Within PBEsol+D3, the (100) face of tetragonal ordered In$_{0.4}$Ga$_{0.6}$Sb (I-4m2) (6.7 Å thick) (remark: doubtful: it includes the strain energy of another functional's geometry) is found to have an E$_{surf}$ of 0.69 J/m2.

Within DFT (r2SCAN), ordered Au<sub>2</sub>Sn<sub>0.5</sub>Si<sub>0.5</sub>Sb (Imma, no. 74) is found to have a formation energy from the elements of 0.04 eV atom⁻¹.

Te substituting for Al in chalcopyrite AgAlS2 (I-42d) (1 in 10) was studied in DFT (PBEsol), where its energy of substitution equals 4.43 eV.

SrGeN2 (I-42d) was studied in DFT (LDA) (remark: doubtful: it includes the strain energy of another functional's geometry), where its formation energy from the elements equals -0.91 eV atom⁻¹.